First-principles data

We ran PBEsol ΔSCF on r2SCAN+rVV10 geometries on a C atom (in C4H10In; bonded to 3 H and C; one of 2 alike) of the adsorbed product of the step O-H* + InEt3 → O-InEt2* + C2H6 on hydroxylated wurtzite ZnO(0001) with a bridging OH density of 5.6 × 10¹⁴ cm⁻² (adsorbed at a surface density of 0.92 × 10¹⁴ per cm²) (remark: not checked against measurements; the slab has an unscreened polarization field; the product may have lower forms) and found that its core-level C 1s binding-energy shift (relative to C bonded to 3 H and C in gaseous InEt3) is -2.17 eV. When a C atom (in C4H12N2Si; bonded to 3 H and N; C-N 1.50 Å) of reacted SiH(NMe2)3 (split into C4H12N2Si (on Ga and O), H (on Ga) and C2H6N (on Ga)) on bare β-Ga2O3 (010) surface (adsorbed at a surface density of 0.73 × 10¹⁴ per cm²) is calculated with PBEsol ΔSCF on r2SCAN+rVV10 geometries (remark: not checked against measurements; the surface is metastable, as it has a lower form; other products may be lower), the C 1s XPS chemical shift vs. gas-phase SiH[N(CH3)2]3 (C bonded to 3 H and N) is 0.65 eV. When a C atom (bonded to 3 H and Al) of intact adsorbed AlMe2(OiPr) on clean c-TaN(100) with a distorted structure (adsorbed at a surface density of 0.65 × 10¹⁴ per cm²) is calculated with RPBE ΔSCF on r2SCAN+rVV10 geometries (remark: not checked against measurements; the thin slab distorts; the surface is metastable, as it has a lower form; the slab is probably too thin, so it may be 0.4 eV off; the hole is probably overscreened in this small cell), the C 1s CLS (reference: C bonded to 3 H and Al in gas-phase Al(CH3)2(OiPr), work function φ of the adsorbate-free surface added) is -1.59 eV. We ran PBEsol ΔSCF on r2SCAN+rVV10 geometries on a C atom (in C2H5S; bonded to 3 H and C) of reacted EtSH (split into C2H5S (on Y) and H (on O)) on Y2O3(111) (bixbyite, clean surface) (adsorbed at a surface density of 0.52 × 10¹⁴ per cm²) (remark: not checked against measurements; other products may be lower) and found that its C 1s core-level shift (CLS) with respect to carbon bonded to 3 H and one C in the free ethanethiol molecule is -1.16 eV. We ran r2SCAN ΔSCF on HSE06 geometries on a C atom (bonded to 1 H at 1.10 Å and 3 Si at 1.90 to 2.15 Å; 2.2 Å from the defect's centre; 0.9 Å into the amorphous SiO2 from the interface at the Si face (0001) of 4H-SiC) at an O vacancy (charge +1; spin moment 1 μB; 2.0 Å into the amorphous SiO2 from the interface at the Si face (0001) of 4H-SiC) in a stack of nitrided SiO2 on the 4H-SiC{0001} faces (remark: atoms' shifts narrowly missed their lab check; one small model of the interface; the mean of any spin-split line; atoms move off their sites; the carrier is trapped on other atoms nearby) and found that its C 1s chemical shift relative to the same atom in the absence of the defect is 0.37 eV. We ran r2SCAN ΔSCF on r2SCAN+rVV10 geometries on a C atom (bonded to H and 2 C) of intact adsorbed acetylacetone (enol) on α-Al2O3(1-102) after hydroxylation, with 4.1 OH/nm² in terminal and 4.1 OH/nm² in bridging positions (adsorbed at a surface density of 0.82 × 10¹⁴ per cm²) (remark: not checked against measurements; at best metastable, as a reacted form is lower) and found that its C 1s core-electron binding energy shift (ΔCEBE) from the C whose bonded neighbours are H and 2 C in gas-phase H(acac) is -0.30 eV, its initial-state part of the C 1s shift (relative to C bonded to H and 2 C in gaseous Hacac) is 0.64 eV and its final-state (screening) part of the C 1s shift (relative to C bonded to H and 2 C in gaseous Hacac) is -0.94 eV. When a C atom (bonded to 3 H and Si; C-Si 1.86 Å) of intact adsorbed SiMe3(NMe2) on In2O3(111) (bixbyite, clean surface) (adsorbed at a surface density of 0.56 × 10¹⁴ per cm²) is calculated with HSE06 ΔSCF on r2SCAN+rVV10 geometries (remark: not checked against measurements), the shift in carbon 1s binding energy from its value for C bonded to 3 H and one Si in N,N-dimethyltrimethylsilylamine vapour is -0.53 eV. When a C atom (bonded to 3 H and N; one of 8 alike) of intact adsorbed Hf(NMe2)4 on clean W(110) surface (adsorbed at a surface density of 0.88 × 10¹⁴ per cm²) is calculated with r2SCAN ΔSCF on r2SCAN+rVV10 geometries (remark: not checked against measurements; at best metastable, as a reacted form is lower; the hole is probably overscreened in this small cell; a charge-transfer final state, so the main line may lie higher), the core-level C 1s binding-energy shift (relative to C bonded to 3 H and N in gaseous Hf(NMe2)4, a mean over 8 such atoms, after adding the adsorbate-free surface's work function) is 0.49 eV and the final-state (screening) part of the C 1s shift (relative to C bonded to 3 H and N in gaseous Hf(NMe2)4, a mean over 8 such atoms, after adding the adsorbate-free surface's work function) is -1.45 eV. When a C atom (bonded to H, O and 2 C; C-O 1.43 Å, C-C 1.51 to 1.52 Å; one of 3 alike) of intact adsorbed Hf(OiPr)4 on clean Ru(0001) surface (adsorbed at a surface density of 0.63 × 10¹⁴ per cm²) is calculated with PBEsol ΔSCF on r2SCAN+rVV10 geometries (remark: not checked against measurements), the core-level C 1s binding-energy shift (relative to C bonded to H, O and 2 C in gaseous Hf(OiPr)4, after adding the adsorbate-free surface's work function) is -0.44 eV. When the Si–S complex (Si_C–S_C) in 4H-SiC [P63mc] (4H polytype, charge 0, on the C site with 4 Si at 1.88 to 1.90 Å and the C site with 4 Si at 1.89 Å, atom: C with 4 Si at 1.84 to 1.90 Å, 3.2 Å from the defect) is calculated with HSE06 ΔSCF on r2SCAN geometries (remark: such values missed their lab check), the C 1s BE shift referenced to the same crystallographic site in the pristine host is 0.33 eV and the C 1s XPS chemical shift vs. the mean of all carbon sites in the defect-free crystal is 0.30 eV. We ran PBEsol ΔSCF on r2SCAN+rVV10 geometries on a C atom (in C5MoO5; bonded to O and Mo, and to 3 Co of the surface) of the adsorbed product of the step Mo(CO)6 → Mo(CO)5* + CO* on clean Co(0001) surface (adsorbed at a surface density of 1.19 × 10¹⁴ per cm²) (remark: not checked against measurements; the product may have lower forms) and found that its C 1s core-level shift (work function of the adsorbate-free surface added) with respect to C bound to O and Mo in gaseous molybdenum hexacarbonyl is -2.88 eV. We ran r2SCAN ΔSCF on r2SCAN+rVV10 geometries on a C atom (in C2H6Ga; bonded to 3 H and Ga; one of 2 alike) of the adsorbed product of the step O-H* + GaMe3 → O-GaMe2* + CH4 on hydroxylated anatase TiO2(001) at a terminal OH coverage of 4.7 nm⁻² (adsorbed at a surface density of 0.78 × 10¹⁴ per cm²) (remark: not checked against measurements; the real surface's full reconstruction is left out; the product may have lower forms) and found that its C 1s binding energy shift with respect to C bound to 3 H and one Ga in gaseous trimethylgallium is -0.94 eV, its initial-state part of the C 1s binding-energy shift relative to C bonded to 3 H and Ga in gas-phase GaMe3 is 0.20 eV and its ΔBE_final(C 1s) vs. gas-phase GaMe3, C with 3 H and Ga neighbours is -1.14 eV.